{"compound": "hexagonal HfTiB₄", "space_group": "P6/mmm", "method": "r2SCAN", "electron-phonon resistivity at 300 K [micro-ohm cm]": 6}
{"compound": "trigonal CuRhTe₂", "space_group": "P3̄m1", "method": "r2SCAN", "electron-phonon resistivity at 300 K [micro-ohm cm]": 36}